With DFT (r2SCAN), we obtain for X1-La2O5Si a density of 5.46 g cm⁻³, an energy relative to the most stable decomposition products of -35 meV atom⁻¹ and a cohesion energy of 6.95 eV atom⁻¹.
With DFT (r2SCAN), we obtain for As2Bi4Se3 (P-3m1, No. 164) an average volume per atom of 30 Å³/atom.
Calculations on antiperovskite Co3SnC (Pm-3m) with DFT (r2SCAN) yield a largest local moment of 0.97 μ_B, a saturation magnetic polarisation J_s of 0.60 T, an absolute spin polarisation at the Fermi level of 43 % and a FM stabilisation energy against the most favourable competing order of 46 meV per magnetic atom.
Calculations on Cu6Mn9O20 (P-1, No. 2) with r2SCAN+U (remark: the magnetic order is undecided) yield a largest local moment of 3.48 μ_B, a saturation magnetic polarisation J_s of 0.93 T and a FM stabilisation energy against the most favourable competing order of -12 meV per magnetic atom.
With hybrid DFT (HSE06), we obtain for AlCu2MnSe4 (I-4, No. 82) a ΔE_f of -0.7 eV atom⁻¹.
With a thermal average over PBEsol's bands (fitted to HSE06's), we obtain for AgAlCl6Cs2 (Fm-3m, No. 225) (carriers: both) a conduction-band conductivity mass m*_σ based on HSE06 band energies of 0.344 m_e.
With r2SCANh, we obtain for B6GaO18ScSr6 (R-3, No. 148) a static ε_r of 10.
Calculations on NbMo3 (Fm-3m) with r2SCAN+rVV10 yield a density of 9.87 g cm⁻³, an energy relative to the most stable decomposition products of -2 meV atom⁻¹, a cohesion energy of 6.28 eV atom⁻¹ and a N(E_F) of 0.52 per eV per atom.